r²SCAN + T-matrix and Boltzmann transport predicts that H on Se's site in zinc-blende ZnSe in F-43m (charge +1, H relaxed off the site, no free-carrier scattering, 1e20 defects/cm³) (remark: this method missed its lab check on dopants that give free carriers) has an average defect scattering rate of 0.5 THz phonons from mass contrast alone of 0.024 ns⁻¹, an average defect scattering rate of 1 THz phonons from mass contrast alone of 0.40 ns⁻¹, an average defect scattering rate of 1.5 THz phonons from mass contrast alone of 2.2 ns⁻¹, an average defect scattering rate of 2 THz phonons from mass contrast alone of 9.2 ns⁻¹ and an average defect scattering rate of 3 THz phonons from mass contrast alone of 36 ns⁻¹.

r²SCAN + T-matrix and Boltzmann transport gives Cl on the Sb site in AlSb in F4̄3m, No. 216 (charge state 0, off-center Cl resembling a vacancy-interstitial pair, defect density 1e20 cm⁻³) (remark: this method missed its lab check) an average defect scattering rate of 0.5 THz phonons from mass contrast alone of 0.032 ns⁻¹, an average defect scattering rate of 1 THz phonons from mass contrast alone of 0.54 ns⁻¹, an average defect scattering rate of 1.5 THz phonons from mass contrast alone of 3.5 ns⁻¹, an average defect scattering rate of 2 THz phonons from mass contrast alone of 14 ns⁻¹ and an average defect scattering rate of 3 THz phonons from mass contrast alone of 74 ns⁻¹.

HSE06 (partly with r²SCAN force constants) + T-matrix and Boltzmann transport predicts that Cr on In's site in zinc-blende InAs in F-43m (charge +1, 2 unpaired electrons, no free-carrier scattering, 1e20 defects/cm³) (remark: the same calculation in r2SCAN missed its lab check on dopants that give free carriers; leaves out scattering by the defect's spin or reorientation) has an average defect scattering rate of 0.5 THz phonons from mass contrast alone of 0.016 ns⁻¹, an average defect scattering rate of 1 THz phonons from mass contrast alone of 0.35 ns⁻¹, an average defect scattering rate of 1.5 THz phonons from mass contrast alone of 4.0 ns⁻¹ and an average defect scattering rate of 2 THz phonons from mass contrast alone of 24 ns⁻¹.

r²SCAN + T-matrix and Boltzmann transport gives O on Ge's site in zinc-blende GeSi in F-43m (ordered model, charge -1, 1 unpaired electron, O relaxed off the site, like an interstitial beside a vacancy, no free-carrier scattering, 1e20 defects/cm³) (remark: this method missed its lab check on dopants that give free carriers; leaves out scattering by the defect's spin or reorientation; the real, disordered material conducts heat much less well) an average defect scattering rate of 0.5 THz phonons from mass contrast alone of 0.0058 ns⁻¹, an average defect scattering rate of 1 THz phonons from mass contrast alone of 0.092 ns⁻¹, an average defect scattering rate of 1.5 THz phonons from mass contrast alone of 0.47 ns⁻¹, an average defect scattering rate of 2 THz phonons from mass contrast alone of 1.6 ns⁻¹, an average defect scattering rate of 3 THz phonons from mass contrast alone of 13 ns⁻¹ and an average defect scattering rate of 4 THz phonons from mass contrast alone of 54 ns⁻¹.

PBEsol (partly with r²SCAN force constants) + T-matrix and Boltzmann transport predicts that Si on the O site in monoclinic Ga₂O₃ (3-fold O site (2 tetrahedral Ga neighbors), q = 0, off-site Si configuration, n_def = 1e20 cm⁻³) (remark: the same calculation in r2SCAN missed its lab check) has an average defect scattering rate of 1.5 THz phonons from mass contrast alone of 0.013 ns⁻¹, an average defect scattering rate of 2 THz phonons from mass contrast alone of 0.051 ns⁻¹, an average defect scattering rate of 3 THz phonons from mass contrast alone of 0.33 ns⁻¹, an average defect scattering rate of 4 THz phonons from mass contrast alone of 1.2 ns⁻¹ and an average defect scattering rate of 6 THz phonons from mass contrast alone of 14 ns⁻¹.